Calculated properties

Task: estimate the r2SCAN result for Na₂LiRhH₆ [P3̄m1, no. 164] (+1.6% biaxial strain in the (0001) plane).
Answer: strain energy 1.114 meV per atom and average of the two in-plane principal stresses (tension taken as positive) 0.941 GPa

Task: estimate the r2SCAN result for AlB₂N₃ [Imm2, no. 44] (-1% uniaxial strain along [010]).
Answer: strain energy 1.473 meV per atom and uniaxial stress (+ tensile, − compressive) -6.191 GPa

Q: What does MACE-MPA-0 (machine-learned potential) give for GaO [Imm2] (-1% uniaxial strain along [010])?
A: The strain energy is 0.480 meV per atom and the uniaxial stress (+ tensile, − compressive) is -0.966 GPa.

Task: estimate the MACE-MPA-0+D3(BJ) (machine-learned potential) result for Li₂CdSnS₄ [I4̄2m, no. 121] (+3% biaxial strain in the (001) plane).
Answer: strain energy 5.575 meV per atom and average of the two in-plane principal stresses (tension taken as positive) 1.294 GPa